At the PET-MAD-S 1.6+D3(BJ) (machine-learned potential) level, Sc2CF2 [R-3m, No. 166] (+2.25% biaxial strain in the (0001) plane) (remark: without LO-TO splitting) shows a maximum zone-center phonon frequency (no LO-TO splitting) of 652 cm^-1.
According to r²SCAN+rVV10, HfMo3Se2Te6 [P3m1, No. 156] (remark: without LO-TO splitting) has a maximum zone-center phonon frequency (no LO-TO splitting) of 306 cm^-1.
At the r2SCAN level, TaTiNi2Ge4 [P4mm, No. 99] (at 10 GPa) (remark: without LO-TO splitting) shows a maximum zone-center phonon frequency (no LO-TO splitting) of 314 cm^-1.
According to LDA, Zn2SnS4 [I-4] (remark: without LO-TO splitting) has a maximum zone-center phonon frequency (no LO-TO splitting) of 359 cm^-1.